the reaction Cu(hfac)(vtms)* → Cu(CF3C(O)CC(CF3)O)(vtms)* + H* on Al/Cu-terminated θ-CuAl2(101), hfac: hexafluoroacetylacetonate, vtms: vinyltrimethylsilane, SiC5H12 by harmonic transition-state theory on RPBE//rev-vdW-DF2 (remark: a much lower path may exist) → log10(kf/s⁻¹) at 200 °C -2.1, log10(kf/s⁻¹) at 300 °C 0.6, log10(kf/s⁻¹) at 400 °C 2.5, reactive sticking coefficient at 300 °C (log10) -16.3
gaseous PtMe3(OH), name: hydroxotrimethylplatinum by G0W0@ωB97X-D3(BJ)//ωB97X-D3(BJ) (remark: not checked against measurements) → BE of occupied level 1 (levels counted from the highest, degeneracies grouped) 8.8 eV, BE of occupied level 2 (levels counted from the highest, degeneracies grouped) 9.7 eV, BE of occupied level 3 (levels counted from the highest, degeneracies grouped) 9.8 eV, BE of occupied level 4 (levels counted from the highest, degeneracies grouped) 10.2 eV, BE of occupied level 5 (levels counted from the highest, degeneracies grouped) 10.9 eV, BE of occupied level 6 (levels counted from the highest, degeneracies grouped) 12.4 eV